| Crystal | Space group | Theory | Remark | Magnetic moment per atom [μ_B/atom] |
|---|---|---|---|---|
| CuIn₂AsSe₂ | #119 | DFT-r2SCAN | - | 0.00 |
| mercury telluride (Hg₂Te) | #160 | r2SCAN+rVV10 | - | 0.00 |
| cubic praseodymium(III) hydride | - | DFT-r2SCAN | 4f moments left out | 0.00 |
| bismuth palladium hafnium selenide (Bi₂PdHfSe₆) | #1 | r2SCAN+rVV10 | - | 0.00 |
| yttrium bismuth tin oxide (YBiSnO₆) | #150 | r2SCAN+rVV10 | - | 0.00 |
| NaCl-type cerium(III) nitride | - | DFT-r2SCAN | the magnetic order is undecided | 0.34 |
| Ta2SbO7 | P1 | r2SCAN+rVV10 | - | 0.00 |
| Mn₃Zn intermetallic | #59 | DFT-r2SCAN | - | 0.98 |